Simulation summary

Calculations on the ligand transfer F* + SiH4 → H* + SiH3F, which hands H to a top Hf atom (originally bonded to 5 F and 3 O) on F-terminated m-HfO2(-111) (18.3 F nm⁻²) (1.31 nm² cell) with HSE06-D3(BJ)//r2SCAN+rVV10 (remark: r2SCAN+rVV10 missed its lab check on barriers; the product has a lower form; the starting site has a lower form; the surface is metastable, as it has a lower form) yield an overall energy barrier, desorption included (largest energy rise from any state to any later state) of 1.35 eV.
Calculations on the etch step (*O)SiF3 + FNO(g) → *ONO + SiF4(g) (FNO breaking the last Si-O back bond; once the site has reacted with 2 HF) on amorphous SiO2 with 4.1 F per nm² (at the Si that starts bonded to F at 1.56, F at 1.57, F at 1.57 and O at 1.60 Å, whose 1.60 Å bond breaks, 1.45 nm² cell) with rev-vdW-DF2//r2SCAN+rVV10 (remark: r2SCAN+rVV10 missed its lab check on barriers; a better way to the gas may need less; a lower path may exist; one patch of a glass that a learned potential made; one site of one small amorphous model; the surface is metastable, as it has a lower form) yield an overall activation energy (maximum energy rise from any state to any later state, desorption included) of 0.60 eV.